First-principles data

r2SCAN+rVV10 gives the etch step (*O)SiF3 + HF(g) → *OH + SiF4(g) (HF breaking the last Si-O back bond; once the site has reacted with 2 HF) on α-cristobalite SiO2(101) with 4.9 NH2 per nm² (1.63 nm² cell) (remark: the surface is metastable, as it has a lower form; charges from the smooth valence density) a Bader charge of the reacting Si atom at the transition state of 3.30 e, a Bader charge of the reacting O atom at the transition state of -1.55 e, a Bader charge of the reacting F atom at the transition state of -0.86 e and a Bader charge of the reacting H atom at the transition state of 0.67 e.